Simulation summary

optB88-vdW//rev-vdW-DF2 gives the reaction Ti(N(CH3)2)3(Cp)* → Ti(cyclo[CCHCHCHCH])(N(CH3)2)3* + H* on Al-terminated γ-TiAl(110) (remark: the same calculation in rev-vdW-DF2 missed its lab check) a reaction barrier measured from the adsorbed reactant of 1.20 eV and an apparent activation energy relative to the gas-phase reactant of 0.01 eV. RPBE//rev-vdW-DF2 gives the reaction CO2* → CO* + O* on Ni/Si-terminated NiSi(010) (axes b < a < c) a reaction barrier measured from the adsorbed reactant of 0.60 eV and an apparent activation energy relative to the gas-phase reactant of 0.21 eV. RPBE//rev-vdW-DF2 gives SiCl$_{2}$F* dissociation into SiClF* and Cl* on the Si-terminated C49-TiSi$_{2}$(021) surface (a < c < b) (remark: the barrier may be too low, as DFT didn't follow the whole path) a reaction barrier measured from the adsorbed reactant of 0.51 eV. RPBE//rev-vdW-DF2 gives the reaction Hf(N(CH3)2)* → Hf(CH3NCH2)* + H* on Hf/N-terminated HfN(100) (remark: the program warned about an electronic state; the barrier may be too low, as DFT didn't follow the whole path) a reaction barrier measured from the adsorbed reactant of 0.54 eV. rev-vdW-DF2 gives the reaction CO* → C* + O* on Ru(10-15) (remark: this method missed its lab check) a reaction barrier measured from the adsorbed reactant of 0.89 eV and an apparent activation energy relative to the gas-phase reactant of -1.28 eV. r2SCAN+rVV10//rev-vdW-DF2 predicts that the decomposition of surface-bound CH$_{3}$CH$_{2}$C(O)CHCHCHCH to surface-bound CH$_{3}$CH$_{2}$C(O)CHCHCCH and hydrogen adatom on Mo(110) (remark: the same calculation in rev-vdW-DF2 missed its lab check) has a reaction barrier measured from the adsorbed reactant of 0.38 eV. optB88-vdW//rev-vdW-DF2 gives CH$_{3}$C(CH$_{2}$)CH$_{3}$(ads) → CH$_{3}$C(CH$_{2}$)CH$_{2}$(ads) + H(ads) on TiN(100) with mixed N/Ti termination (remark: the same calculation in rev-vdW-DF2 missed its lab check) a reaction barrier measured from the adsorbed reactant of 1.22 eV and an apparent activation energy relative to the gas-phase reactant of 0.46 eV. optB88-vdW//rev-vdW-DF2 gives the decomposition of surface-bound AlH$_{2}$Cl to surface-bound AlH$_{2}$ and chlorine adatom on W(110) (remark: the same calculation in rev-vdW-DF2 missed its lab check; the barrier may be far too high, as the path may not begin at the reactant's lowest pose) a reaction barrier measured from the adsorbed reactant of 0.70 eV and an apparent activation energy relative to the gas-phase reactant of -2.55 eV. r2SCAN+rVV10//rev-vdW-DF2 gives the reaction CH2CHCH2* → CH2CHCH* + H* on Al/Ir-terminated IrAl(110) (remark: the same calculation in rev-vdW-DF2 missed its lab check) a reaction barrier measured from the adsorbed reactant of 0.88 eV. RPBE//rev-vdW-DF2 predicts that N$_{2}$H$_{4}$* → 2 NH$_{2}$* on CH$_{2}$CHCH$_{2}$-precovered Rh(111) (3.0 CH$_{2}$CHCH$_{2}$/nm²) (A = 1.01 nm²) has a reaction barrier measured from the adsorbed reactant of 0.53 eV, an E$_{a}$,rev (from separately adsorbed products) of 1.57 eV and a coverage-induced shift of the transition-state energy from its clean-surface value, both relative to the gas phase of 0.83 eV. rev-vdW-DF2 gives the reaction Mo(cyclo[CCHCHCHCH])(Cp)* → Mo(Cp)* + cyclo[CCHCHCHCH]* on Si-terminated tetragonal MoSi2(112) (remark: this method missed its lab check) a reaction barrier measured from the adsorbed reactant of 0.54 eV. rev-vdW-DF2 gives the surface reaction Mo(NH$_{2}$)Br$_{4}$(ads) → Mo(NH)Br$_{4}$(ads) + H(ads) on the Mo/N-terminated (001) plane of β-Mo$_{2}$N (remark: this method missed its lab check) a reaction barrier measured from the adsorbed reactant of 1.29 eV. RPBE//rev-vdW-DF2 gives *SiN(C(CH$_{3}$)(NCH$_{3}$))(CH$_{3}$) dissociation to *Me-amd + *Si on Cu(111) (Me-amd: N,N'-dimethylacetamidinate) a reaction barrier measured from the adsorbed reactant of 1.04 eV. rev-vdW-DF2 gives the dissociation of adsorbed Ir(acac)3 into adsorbed Ir(acac)2 and adsorbed acac on Ir(111) (acac: acetylacetonate) (remark: this method missed its lab check; the barrier may be far too high, as the path may not begin at the reactant's lowest pose; DFT didn't follow the whole path) a reaction barrier measured from the adsorbed reactant of 1.40 eV and an apparent activation energy relative to the gas-phase reactant of -0.82 eV. optB88-vdW//rev-vdW-DF2 predicts that the reaction Al(CH3)* → Al* + CH3* on Al-terminated θ-CuAl2(001) (remark: the same calculation in rev-vdW-DF2 missed its lab check) has a reaction barrier measured from the adsorbed reactant of 0.31 eV. rev-vdW-DF2 predicts that CO$_{2}$(ads) → CO(ads) + O(ads) on RhAl(110) with mixed Al/Rh termination (remark: this method missed its lab check) has a reaction barrier measured from the adsorbed reactant of 0.40 eV and an apparent activation energy relative to the gas-phase reactant of -0.09 eV.